Relaxed structures from a DFT study of these cases:
- a Si vacancy with added 2 H near the interface of SiO2 on the polar faces of 4H-SiC
- a Si vacancy near the interface of SiO2 on the polar faces of 4H-SiC

They can include metastable forms and reference structures, such as a clean host or a free molecule. Learned potentials proposed many of the starting structures, and made any amorphous part.

A periodic cell (C91H10O63Si119, charge +1, net moment 1 μB), relaxed in r2SCAN:
283
Lattice="11.0972 0 0 -0.4268 11.089 0 -0.8096 0.6209 25.9901" pbc="T T T"
C 4.059 4.63 0.496
C 4.93 1.628 0.634
C 3.173 7.623 0.625
C 7.958 1.039 0.722
C 1.882 2.379 0.746
C 0.966 5.294 0.711
C 6.159 6.859 0.694
C 8.277 9.023 0.696
C 2.315 10.557 0.745
C 10.848 0.107 0.752
C 10.008 3.046 0.772
C 7.028 3.884 0.769
C 9.183 6.059 0.799
C 0.183 8.285 0.792
C 5.301 9.811 0.772
Si 3.623 2.894 1.219
Si 2.752 5.852 1.158
Si 6.588 2.171 1.338
Si 5.734 5.127 1.285
Si 7.85 7.322 1.345
Si 4.876 8.083 1.326
Si 1.895 8.817 1.333
Si 7.029 10.319 1.257
Si 4.029 11.04 1.349
Si 1.455 0.657 1.366
Si 0.598 3.573 1.372
Si 8.732 4.311 1.379
Si -0.228 6.587 1.427
Si 9.98 9.498 1.368
Si 9.629 1.361 1.483
C 2.744 5.838 3.116
C 1.463 0.664 3.249
C 6.589 2.145 3.226
C 3.614 2.893 3.151
C 5.723 5.106 3.187
C 7.872 7.313 3.227
C 4.874 8.068 3.21
C 1.899 8.802 3.223
C 7.029 10.307 3.181
C 4.029 11.031 3.231
C 9.596 1.383 3.32
C 0.612 3.604 3.252
C 8.73 4.351 3.253
C -0.227 6.567 3.278
C 9.995 9.517 3.251
Si 3.177 1.175 3.847
Si 5.301 3.382 3.833
Si 2.334 4.121 3.81
Si 7.431 5.59 3.848
Si 4.441 6.337 3.815
Si 1.491 7.07 3.843
Si 6.585 8.568 3.83
Si 6.163 0.424 3.853
Si 0.203 1.891 3.911
Si 8.291 2.628 3.882
Si 10.438 4.84 3.883
Si 9.575 7.802 3.883
Si 3.6 9.304 3.857
Si 0.612 10.024 3.873
Si 8.719 10.747 3.89
C 6.162 0.412 5.748
C 5.304 3.375 5.735
C 2.335 4.119 5.724
C 7.434 5.591 5.74
C 4.444 6.338 5.72
C 1.484 7.069 5.74
C 6.582 8.561 5.73
C 3.175 1.168 5.752
C 0.193 1.893 5.787
C 8.289 2.627 5.764
C 10.435 4.846 5.763
C 9.577 7.803 5.766
C 3.598 9.3 5.752
C 0.611 10.027 5.768
C 8.716 10.75 5.773
Si 1.473 0.664 6.401
Si 9.572 1.39 6.383
Si 6.578 2.132 6.373
Si 3.604 2.887 6.381
Si 0.632 3.623 6.377
Si 8.721 4.356 6.369
Si 5.721 5.105 6.355
Si 2.753 5.836 6.374
Si -0.224 6.573 6.37
Si 7.858 7.322 6.362
Si 4.875 8.062 6.365
Si 1.897 8.795 6.383
Si 10.002 9.527 6.399
Si 7.008 10.273 6.393
Si 4.028 11.021 6.386
C 8.721 4.355 8.247
C 5.714 5.11 8.238
C -0.224 6.58 8.247
C 7.851 7.331 8.238
C 1.466 0.668 8.292
C 9.567 1.388 8.257
C 6.57 2.126 8.257
C 3.601 2.884 8.281
C 0.634 3.626 8.257
C 2.745 5.836 8.27
C 4.872 8.063 8.26
C 1.889 8.798 8.273
C 9.996 9.533 8.286
C 7.003 10.278 8.286
C 4.021 11.02 8.282
Si 6.983 3.857 8.837
Si 9.153 6.11 8.833
Si 7.865 0.917 8.918
Si 4.871 1.65 8.94
Si 1.899 2.397 8.929
Si 10.031 3.101 8.854
Si 4.022 4.606 8.917
Si 1.041 5.343 8.915
Si 6.153 6.828 8.886
Si 3.167 7.561 8.903
Si 0.184 8.298 8.91
Si 8.283 9.042 8.916
Si 5.297 9.785 8.919
Si 2.32 10.52 8.919
Si -0.675 11.261 8.917
C 10.044 3.087 10.715
C 6.972 3.853 10.686
C 9.147 6.116 10.682
C 7.866 0.927 10.824
C 1.894 2.407 10.835
C 4.022 4.61 10.824
C 1.033 5.34 10.827
C 6.146 6.83 10.78
C 3.153 7.564 10.796
C 0.171 8.295 10.803
C 8.272 9.041 10.818
C 5.293 9.79 10.821
C 2.311 10.524 10.807
C -0.684 11.267 10.811
C 4.866 1.653 10.867
Si 8.719 4.351 11.111
Si 1.455 0.675 11.425
Si 5.753 5.097 11.396
Si -0.276 6.561 11.421
Si 7.858 7.289 11.405
Si 4.867 8.064 11.429
Si 1.875 8.802 11.432
Si 9.988 9.54 11.425
Si 9.573 1.423 11.47
Si 6.591 2.173 11.454
Si 3.586 2.904 11.511
Si 0.591 3.62 11.472
Si 2.745 5.846 11.463
Si 6.998 10.291 11.454
Si 4.005 11.002 11.488
C 8.749 4.298 12.833
C 1.459 0.675 13.281
C 5.811 5.081 13.273
C -0.299 6.53 13.328
C 7.941 7.159 13.289
C 4.669 8.001 13.282
C 1.843 8.803 13.308
C 9.983 9.548 13.302
C 7.004 10.405 13.329
C 9.581 1.44 13.449
C 6.602 2.207 13.376
C 0.56 3.62 13.425
C 2.764 5.852 13.366
C 4.002 10.994 13.407
C 3.57 2.922 13.473
H 7.136 7.749 13.733
H 6.704 9.44 13.745
Si 7.64 5.377 13.814
Si 8.351 2.856 13.897
Si 10.188 4.778 13.873
Si 4.552 6.294 13.935
Si 1.41 7.072 13.92
Si 9.566 7.805 13.889
Si 0.589 10.05 13.913
Si 6.137 0.488 13.97
Si 3.146 1.152 13.98
Si 0.216 1.874 14.017
Si 5.333 3.426 13.974
Si 8.709 10.782 13.972
Si 2.237 4.194 14.062
Si 3.525 9.243 14.053
C 8.711 4.37 15.162
H 1.258 7.152 15.369
O 9.474 7.935 15.525
O 6.02 0.521 15.58
O 2.951 1.024 15.611
O 5.509 3.639 15.602
O 4.808 6.186 15.557
O 0.649 10.216 15.559
O 8.732 10.542 15.611
O 0.43 1.664 15.676
O 1.999 4.489 15.677
O 3.343 8.965 15.67
O 7.063 8.519 16.048
H 8.683 4.411 16.247
Si 1.528 0.547 16.253
Si 8.604 9.073 16.297
Si 5.202 4.936 16.529
Si 6.256 0.77 17.141
H 10.422 1.782 17.127
Si 2.417 5.146 17.113
O 2.479 6.762 17.099
Si 3.118 8.258 17.134
O 7.467 1.821 17.313
O 3.9 4.584 17.417
O 6.305 5.304 17.644
O 6.2 10.382 17.738
O 4.925 1.398 17.83
O 4.584 8.198 17.808
O 9.048 9.042 17.831
O 1.234 11.502 17.85
O 10.024 1.529 17.972
O 2.113 9.106 18.077
O 1.516 4.597 18.338
Si 8.621 2.173 18.396
O 8.757 3.794 18.52
Si 5.679 9.087 18.584
O 9.03 6.506 18.704
Si 8.518 8.023 18.983
O 6.902 8.125 19.008
Si 1.517 10.325 18.963
Si 4.59 2.234 19.189
Si 5.924 5.063 19.244
O 3.026 2.627 19.278
O 5.535 3.504 19.396
Si 8.748 5.103 19.481
Si 1.906 3.716 19.659
H 4.871 5.956 19.719
O 0.122 10.026 19.709
O 8.159 1.464 19.78
O 4.993 9.675 19.91
O 7.269 5.27 20.12
O 0.555 3.001 20.202
O 2.58 10.66 20.159
O 4.972 1.234 20.392
O 9.118 8.558 20.371
O 9.834 4.881 20.649
Si 4.125 10.79 20.666
O 2.451 4.672 20.881
Si -0.958 9.709 20.868
Si 8.684 1.177 21.28
Si -0.493 3.608 21.294
O 9.273 11.001 21.316
O 9.538 2.487 21.724
O 1.061 6.717 21.761
O -0.185 9.07 22.143
O 7.375 0.937 22.225
Si 1.661 5.264 22.174
O 4.576 10.621 22.216
O 0.427 4.228 22.502
Si 0.208 7.649 22.774
Si 5.643 11.514 23.064
O 9.969 6.808 23.199
O 2.543 5.521 23.509
O 5.213 1.552 23.815
O 8.826 4.463 24.091
O 1.148 7.892 24.078
O 4.12 3.698 24.219
O 9.754 2.027 24.31
O 5.092 5.986 24.311
O 3.943 8.181 24.268
O 6.685 8.243 24.276
O 2.386 10.11 24.325
O 8.719 10.362 24.329
O 6.173 10.66 24.32
O 0 11.244 24.323
O 2.62 1.584 24.358
Si 9.587 5.878 24.454
Si 3.688 5.174 24.597
Si 4.078 2.198 24.733
Si 5.327 7.511 24.812
Si 2.448 8.557 24.764
Si 7.323 9.666 24.83
Si 1.5 11.317 24.889
Si 9.632 11.622 24.874
Si 8.79 3.121 25.032
O 7.432 2.145 25.319
O -0.102 5.663 25.282
O 8.553 6.765 25.35
H 0.989 3.011 25.641
H 6.249 4.492 25.664
H -0.647 8.859 25.687
H 4.46 10.441 25.67

A periodic cell (C91H10O63Si119, charge +2), relaxed in r2SCAN:
283
Lattice="11.0972 0 0 -0.4268 11.089 0 -0.8096 0.6209 25.9901" pbc="T T T"
C 4.057 4.632 0.492
C 4.928 1.631 0.632
C 3.172 7.625 0.615
C 10.85 0.108 0.747
C 7.961 1.041 0.71
C 1.882 2.382 0.742
C 0.961 5.291 0.696
C 6.161 6.86 0.687
C 8.278 9.026 0.688
C 2.316 10.56 0.74
C 10.008 3.045 0.767
C 7.026 3.884 0.762
C 9.188 6.056 0.783
C 0.186 8.288 0.786
C 5.301 9.814 0.766
Si 3.621 2.899 1.217
Si 2.754 5.861 1.155
Si 6.583 2.173 1.333
Si 5.73 5.131 1.28
Si 7.846 7.332 1.341
Si 4.875 8.087 1.319
Si 1.898 8.824 1.327
Si 7.026 10.322 1.25
Si 4.027 11.044 1.345
Si 1.455 0.66 1.361
Si 0.593 3.572 1.37
Si 8.729 4.309 1.375
Si -0.227 6.599 1.427
Si 9.978 9.503 1.363
Si 9.63 1.362 1.48
C 3.616 2.893 3.15
C 2.745 5.839 3.112
C 1.466 0.666 3.246
C 6.593 2.145 3.221
C 0.614 3.605 3.248
C 8.732 4.353 3.248
C 5.725 5.106 3.183
C 7.877 7.313 3.221
C 4.877 8.068 3.204
C 1.902 8.803 3.219
C 9.999 9.518 3.246
C 7.033 10.308 3.176
C 4.032 11.032 3.228
C 9.599 1.384 3.317
C -0.224 6.567 3.273
Si 3.179 1.176 3.845
Si 5.303 3.384 3.832
Si 2.335 4.123 3.809
Si 7.432 5.591 3.846
Si 4.444 6.339 3.812
Si 1.495 7.074 3.842
Si 6.586 8.571 3.826
Si 6.164 0.426 3.852
Si 0.205 1.893 3.91
Si 8.293 2.629 3.88
Si 10.439 4.84 3.881
Si 9.576 7.807 3.882
Si 3.602 9.307 3.854
Si 0.615 10.027 3.87
Si 8.72 10.75 3.889
C 6.166 0.412 5.746
C 3.179 1.168 5.75
C 5.309 3.375 5.733
C 2.338 4.119 5.722
C 7.438 5.591 5.738
C 4.449 6.338 5.716
C 1.489 7.07 5.737
C 6.587 8.561 5.726
C 3.603 9.3 5.749
C 0.196 1.893 5.785
C 8.293 2.627 5.762
C 10.439 4.846 5.76
C 9.581 7.803 5.763
C 0.615 10.027 5.765
C 8.72 10.751 5.771
Si 1.478 0.664 6.399
Si 9.576 1.391 6.383
Si 6.583 2.132 6.375
Si 3.609 2.885 6.381
Si 0.636 3.622 6.376
Si 8.725 4.356 6.37
Si 5.727 5.104 6.354
Si 2.758 5.835 6.37
Si -0.219 6.573 6.368
Si 7.863 7.322 6.361
Si 4.882 8.061 6.361
Si 1.901 8.796 6.379
Si 10.007 9.528 6.397
Si 7.013 10.273 6.393
Si 4.033 11.021 6.384
C 8.727 4.354 8.247
C 5.721 5.108 8.238
C -0.219 6.579 8.245
C 7.857 7.33 8.238
C 1.472 0.669 8.289
C 9.571 1.388 8.256
C 6.576 2.125 8.259
C 3.608 2.883 8.281
C 0.639 3.625 8.256
C 2.752 5.834 8.267
C 4.88 8.062 8.258
C 1.895 8.799 8.268
C 10.001 9.533 8.282
C 7.009 10.277 8.286
C 4.027 11.02 8.282
Si 6.99 3.855 8.841
Si 9.159 6.11 8.835
Si 7.871 0.915 8.923
Si 4.879 1.648 8.944
Si 1.906 2.397 8.928
Si 10.037 3.101 8.857
Si 4.031 4.603 8.916
Si 1.047 5.341 8.911
Si 6.161 6.825 8.884
Si 3.174 7.561 8.887
Si 0.189 8.297 8.904
Si 8.289 9.041 8.917
Si 5.303 9.784 8.917
Si 2.326 10.521 8.916
Si -0.669 11.261 8.916
C 10.051 3.085 10.718
C 6.98 3.851 10.692
C 9.153 6.116 10.685
C 7.872 0.923 10.828
C 1.904 2.407 10.833
C 4.034 4.608 10.824
C 1.042 5.338 10.82
C 6.154 6.827 10.785
C 3.147 7.559 10.787
C 0.177 8.293 10.794
C 8.279 9.039 10.816
C 5.296 9.787 10.825
C 2.319 10.524 10.805
C -0.676 11.268 10.806
C 4.875 1.649 10.873
Si 8.726 4.353 11.117
Si 1.461 0.676 11.424
Si 5.763 5.093 11.401
Si -0.267 6.559 11.42
Si 7.868 7.294 11.42
Si 4.87 8.057 11.398
Si 1.875 8.806 11.42
Si 9.996 9.541 11.422
Si 9.58 1.419 11.479
Si 6.601 2.168 11.466
Si 3.595 2.901 11.514
Si 0.6 3.619 11.472
Si 2.752 5.838 11.451
Si 7.008 10.286 11.464
Si 4.008 10.999 11.494
C 8.766 4.291 12.839
C 1.473 0.679 13.277
C 5.832 5.075 13.28
C 2.778 5.869 13.349
C -0.281 6.524 13.319
C 7.957 7.156 13.295
C 4.568 7.963 13.259
C 1.849 8.793 13.293
C 10.003 9.543 13.285
C 7.011 10.394 13.328
C 9.595 1.436 13.449
C 6.617 2.2 13.387
C 0.579 3.624 13.419
C 4.013 10.991 13.415
C 3.587 2.924 13.475
Si 7.665 5.382 13.834
H 7.195 7.744 13.826
H 6.744 9.441 13.799
Si 8.367 2.851 13.91
Si 10.205 4.777 13.879
Si 1.416 7.069 13.925
Si 9.591 7.804 13.911
Si 0.59 10.064 13.919
Si 6.158 0.478 13.998
Si 3.153 1.156 13.989
Si 0.226 1.873 14.021
Si 5.352 3.417 13.992
Si 4.581 6.258 13.969
Si 8.72 10.772 13.993
Si 2.255 4.186 14.076
Si 3.514 9.268 14.094
C 8.732 4.37 15.169
H 1.284 7.143 15.372
O 9.565 7.948 15.52
O 6.023 0.509 15.598
O 2.957 1.034 15.613
O 5.523 3.643 15.611
O 4.793 6.167 15.577
O 0.674 10.225 15.553
O 8.737 10.503 15.599
O 0.441 1.671 15.672
O 2.003 4.5 15.673
O 3.314 8.956 15.679
O 7.018 8.483 15.909
Si 8.484 8.987 16.238
Si 1.534 0.554 16.262
H 8.708 4.417 16.255
Si 5.202 4.922 16.564
H 10.416 1.784 17.132
Si 2.407 5.139 17.131
O 2.46 6.754 17.109
Si 6.24 0.796 17.166
Si 3.098 8.251 17.159
O 7.477 1.826 17.304
O 3.886 4.567 17.425
O 6.293 5.282 17.681
O 4.912 1.508 17.777
O 4.567 8.194 17.796
O 8.974 9.014 17.777
O 6.111 10.452 17.855
O 1.239 11.512 17.853
O 10.032 1.549 17.986
O 2.09 9.108 18.082
O 1.504 4.574 18.342
Si 8.62 2.183 18.397
O 8.745 3.803 18.523
Si 5.649 9.083 18.598
O 9.008 6.504 18.707
Si 8.482 8.025 18.951
O 6.866 8.112 19.011
Si 1.497 10.331 18.97
Si 4.58 2.242 19.19
O 3.009 2.607 19.31
Si 5.912 5.07 19.29
O 5.492 3.523 19.472
Si 8.736 5.109 19.489
Si 1.892 3.701 19.673
H 4.868 5.985 19.743
O 0.091 10.043 19.693
O 8.152 1.481 19.782
O 4.923 9.573 19.953
O 0.542 2.994 20.222
O 7.265 5.265 20.152
O 2.551 10.662 20.171
O 4.998 1.176 20.322
O 9.088 8.574 20.34
O 9.829 4.886 20.654
Si 4.108 10.757 20.655
Si -0.991 9.715 20.845
O 2.436 4.67 20.886
Si 8.672 1.187 21.277
Si -0.508 3.613 21.303
O 9.256 11.009 21.321
O 9.521 2.495 21.742
O 1.057 6.725 21.757
O -0.208 9.076 22.12
O 7.364 0.946 22.228
Si 1.647 5.268 22.172
O 4.548 10.641 22.217
O 0.41 4.24 22.515
Si 0.198 7.664 22.752
Si 5.631 11.517 23.052
O 9.962 6.818 23.191
O 2.528 5.53 23.513
O 5.218 1.553 23.831
O 8.82 4.467 24.092
O 1.135 7.913 24.065
O 4.117 3.702 24.217
O 9.759 2.03 24.312
O 5.091 5.985 24.31
O 3.942 8.181 24.262
O 6.694 8.234 24.277
O 2.399 10.119 24.326
O 8.718 10.364 24.327
O 6.163 10.652 24.309
O 0.001 11.236 24.321
O 2.612 1.594 24.358
Si 9.585 5.881 24.433
Si 3.682 5.179 24.584
Si 4.073 2.202 24.725
Si 2.445 8.561 24.745
Si 5.327 7.511 24.799
Si 7.319 9.668 24.814
Si 1.502 11.32 24.878
Si 9.634 11.62 24.863
Si 8.791 3.121 25.022
O 7.435 2.14 25.317
O -0.108 5.685 25.281
O 8.562 6.769 25.352
H 0.99 3.016 25.637
H 6.247 4.491 25.657
H -0.644 8.86 25.681
H 4.461 10.444 25.662

A periodic cell (C91H10O63Si119, charge +2), relaxed in r2SCAN:
283
Lattice="11.0972 0 0 -0.4268 11.089 0 -0.8096 0.6209 25.9901" pbc="T T T"
C 4.061 4.632 0.502
C 4.931 1.632 0.643
C 3.176 7.622 0.626
C 7.964 1.038 0.722
C 0.967 5.291 0.71
C 6.164 6.858 0.696
C 8.281 9.023 0.697
C 2.32 10.557 0.749
C 10.853 0.107 0.755
C 1.886 2.379 0.751
C 10.013 3.044 0.776
C 7.031 3.883 0.77
C 9.19 6.056 0.797
C 0.188 8.285 0.795
C 5.305 9.812 0.775
Si 3.625 2.898 1.227
Si 2.756 5.856 1.165
Si 6.59 2.171 1.341
Si 5.736 5.128 1.288
Si 7.852 7.326 1.349
Si 4.879 8.084 1.328
Si 1.9 8.819 1.336
Si 7.031 10.32 1.259
Si 1.459 0.658 1.369
Si 0.6 3.572 1.378
Si 8.735 4.309 1.383
Si -0.223 6.592 1.434
Si 9.983 9.499 1.37
Si 4.032 11.041 1.353
Si 9.634 1.36 1.488
C 2.749 5.836 3.121
C 6.596 2.143 3.23
C 3.62 2.892 3.158
C 5.729 5.104 3.191
C 7.88 7.311 3.231
C 4.88 8.065 3.213
C 1.906 8.8 3.227
C 7.036 10.305 3.184
C 4.035 11.029 3.236
C 1.469 0.663 3.253
C 9.603 1.382 3.325
C 0.619 3.602 3.257
C 8.736 4.349 3.257
C -0.22 6.565 3.283
C 10.002 9.515 3.254
Si 5.307 3.381 3.837
Si 2.34 4.12 3.816
Si 4.448 6.335 3.818
Si 1.498 7.07 3.848
Si 6.59 8.567 3.832
Si 6.169 0.423 3.856
Si 3.183 1.174 3.851
Si 0.21 1.889 3.915
Si 8.297 2.626 3.885
Si 10.443 4.838 3.887
Si 7.436 5.588 3.851
Si 9.581 7.802 3.887
Si 3.606 9.303 3.86
Si 0.619 10.023 3.876
Si 8.726 10.746 3.892
C 5.312 3.372 5.741
C 2.343 4.116 5.731
C 7.442 5.587 5.745
C 4.453 6.335 5.724
C 1.493 7.067 5.745
C 6.591 8.556 5.733
C 6.169 0.408 5.752
C 3.183 1.165 5.757
C 0.201 1.889 5.793
C 8.297 2.623 5.769
C 10.443 4.842 5.769
C 9.585 7.8 5.771
C 3.607 9.296 5.757
C 0.62 10.024 5.773
C 8.724 10.747 5.777
Si 1.481 0.661 6.403
Si 9.581 1.387 6.383
Si 6.586 2.129 6.375
Si 3.612 2.883 6.384
Si 0.64 3.62 6.38
Si 8.728 4.352 6.372
Si 5.729 5.101 6.358
Si 2.762 5.833 6.375
Si -0.216 6.57 6.372
Si 7.866 7.318 6.362
Si 4.884 8.058 6.364
Si 1.906 8.792 6.385
Si 10.011 9.524 6.399
Si 7.016 10.269 6.391
Si 4.035 11.019 6.385
C 5.725 5.103 8.245
C 7.862 7.324 8.242
C 1.477 0.664 8.297
C 9.579 1.384 8.26
C 6.578 2.121 8.264
C 3.612 2.878 8.288
C 0.643 3.621 8.262
C 8.73 4.349 8.253
C 2.756 5.831 8.276
C -0.214 6.575 8.252
C 4.884 8.057 8.264
C 1.9 8.795 8.279
C 10.008 9.529 8.289
C 7.013 10.272 8.289
C 4.031 11.016 8.286
Si 6.993 3.852 8.841
Si 9.163 6.104 8.834
Si 7.876 0.913 8.906
Si 4.879 1.646 8.941
Si 1.909 2.394 8.93
Si 10.04 3.099 8.856
Si 4.032 4.6 8.918
Si 1.051 5.338 8.915
Si 6.164 6.822 8.885
Si 3.178 7.556 8.897
Si 0.194 8.293 8.908
Si 8.295 9.036 8.907
Si 5.302 9.781 8.909
Si 2.328 10.518 8.918
Si -0.664 11.258 8.915
C 10.054 3.085 10.721
C 6.984 3.844 10.697
C 9.161 6.108 10.687
C 7.881 0.936 10.827
C 1.906 2.402 10.84
C 4.036 4.604 10.831
C 1.047 5.335 10.829
C 6.161 6.822 10.787
C 3.159 7.556 10.8
C 0.183 8.289 10.805
C 8.29 9.033 10.814
C 5.298 9.784 10.82
C 2.323 10.519 10.813
C -0.672 11.264 10.813
C 4.877 1.645 10.878
Si 8.732 4.343 11.119
Si 1.468 0.67 11.423
Si 5.766 5.087 11.398
Si -0.26 6.553 11.42
Si 7.877 7.282 11.408
Si 4.886 8.056 11.418
Si 1.886 8.798 11.428
Si 10.005 9.537 11.42
Si 7.005 10.266 11.416
Si 9.592 1.418 11.47
Si 6.597 2.162 11.462
Si 3.597 2.897 11.512
Si 0.606 3.614 11.471
Si 2.76 5.835 11.459
Si 4.013 10.997 11.486
C 8.756 4.301 12.845
C 7.053 10.551 13.249
C 1.47 0.672 13.283
C 5.831 5.066 13.282
C -0.282 6.521 13.327
C 7.952 7.178 13.288
C 4.65 7.994 13.272
C 1.853 8.791 13.306
C 10.007 9.538 13.296
C 9.593 1.443 13.449
C 6.62 2.184 13.396
C 0.573 3.619 13.426
C 2.781 5.858 13.364
C 4 10.986 13.418
C 3.58 2.919 13.483
H 7.168 7.815 13.721
Si 7.654 5.391 13.832
Si 8.366 2.857 13.917
Si 10.204 4.775 13.88
Si 1.422 7.065 13.926
Si 9.591 7.797 13.899
Si 0.604 10.052 13.92
Si 6.114 0.45 14.014
Si 3.145 1.152 13.989
Si 0.236 1.87 14.023
Si 5.334 3.413 13.996
Si 4.578 6.277 13.953
Si 8.75 10.761 13.989
Si 2.25 4.189 14.075
Si 3.525 9.246 14.071
C 8.727 4.374 15.175
H 1.282 7.147 15.374
O 9.545 7.933 15.524
O 6.052 0.414 15.622
O 2.958 1.02 15.617
O 5.518 3.634 15.617
O 4.818 6.178 15.57
O 0.666 10.215 15.562
O 8.718 10.498 15.605
O 0.44 1.664 15.677
O 1.997 4.5 15.679
O 3.359 8.957 15.681
O 7.07 8.453 15.947
H 6.335 9.036 16.156
Si 1.533 0.547 16.264
H 8.704 4.418 16.261
Si 8.575 9.005 16.267
Si 5.204 4.927 16.554
H 10.426 1.818 17.142
Si 2.409 5.144 17.128
O 2.479 6.762 17.113
Si 6.227 0.775 17.188
Si 3.11 8.258 17.157
O 7.458 1.804 17.323
O 3.89 4.574 17.42
O 6.292 5.293 17.676
O 4.889 1.476 17.773
O 4.588 8.21 17.806
O 8.971 9.009 17.813
O 6.095 10.415 17.875
O 1.229 11.507 17.858
O 10.017 1.538 17.972
O 2.116 9.12 18.092
O 1.507 4.591 18.345
Si 8.612 2.172 18.407
O 8.733 3.793 18.531
O 8.988 6.5 18.721
Si 5.62 9.083 18.691
Si 8.477 8.016 18.998
Si 1.491 10.331 18.979
O 6.86 8.125 19.052
Si 4.565 2.235 19.18
O 3.001 2.614 19.301
Si 5.903 5.058 19.28
O 5.5 3.504 19.436
Si 8.724 5.097 19.502
Si 1.888 3.713 19.676
H 4.852 5.961 19.738
O 0.084 10.02 19.69
O 8.155 1.459 19.787
O 4.885 9.568 20.022
O 0.535 3.003 20.214
O 7.249 5.256 20.153
O 2.527 10.677 20.192
O 4.988 1.175 20.315
O 9.089 8.569 20.372
O 9.82 4.884 20.66
Si 4.073 10.779 20.702
O 2.439 4.671 20.89
Si -0.98 9.711 20.869
Si 8.673 1.18 21.29
Si -0.508 3.613 21.31
O 9.265 11.007 21.329
O 9.52 2.494 21.738
O 1.054 6.721 21.761
O -0.193 9.072 22.134
O 7.36 0.939 22.228
Si 1.652 5.269 22.182
O 4.521 10.68 22.254
O 0.416 4.236 22.514
Si 0.203 7.656 22.771
Si 5.634 11.532 23.083
O 9.965 6.814 23.201
O 2.533 5.535 23.516
O 5.239 1.581 23.853
O 8.828 4.464 24.097
O 1.143 7.901 24.076
O 4.098 3.703 24.221
O 9.765 2.03 24.314
O 5.092 5.984 24.316
O 3.945 8.179 24.27
O 6.691 8.238 24.28
O 2.393 10.11 24.331
O 8.718 10.367 24.331
O 6.167 10.652 24.32
O 0.003 11.238 24.328
O 2.625 1.58 24.361
Si 9.587 5.88 24.451
Si 3.682 5.181 24.599
Si 4.074 2.207 24.744
Si 5.33 7.509 24.812
Si 2.449 8.556 24.762
Si 7.324 9.666 24.828
Si 1.504 11.315 24.89
Si 9.636 11.622 24.875
Si 8.799 3.121 25.034
O 7.447 2.136 25.325
O -0.104 5.678 25.288
O 8.556 6.767 25.358
H 0.994 3.013 25.645
H 6.252 4.491 25.665
H -0.642 8.858 25.689
H 4.462 10.441 25.672
